Calculated properties

Compound  Symmetry  System  Method  Energy of formation [eV per atom]
PdAgAuSe  C2/m  superlattice with 2/2 periodicity  r²SCAN  -0.07
HfZrCS  P-6m2  -  HSE06  -1.52